According to r2SCAN+rVV10, Mo at the coincidence interface between Rh(111) and bilayer graphene (one solute atom per 0.81 nm², matched at 13:16 surface cells, rotated by 13.9°, graphene strained by -1.6% and -1.6%) (remark: not checked against measurements; an idealized interface, with no sites tried inside the graphene; the host has moments that may be an artifact) has a free-surface segregation energy in rhodium, solute on the Rh fracture surface, referenced to a bulk substitutional site (negative if bound) of -0.37 eV.